Q: What does transition-state theory on rev-vdW-DF2//r2SCAN+rVV10 give for HfCl4 adsorbed on a full inhibitor layer of bis(dimethylamino)dimethylsilane (bound by SiMe2(NMe2)2 + H* → SiC4H12N* + C2H7N; 0.7 per nm²) on methylated amorphous SiO2 (a model of SiOCH), with 2.8 Si-CH3 and 1.4 OH per nm² (1.45 nm² cell, gas at 10 Pa) (remark: not checked against measurements; one patch of a glass that a learned potential made; the slab may have a lower form; with estimated vibrations)?
A: The log10 of the equilibrium site occupancy (fraction of sites) by the intact molecule at 250 °C, neglecting reactions is -9.4.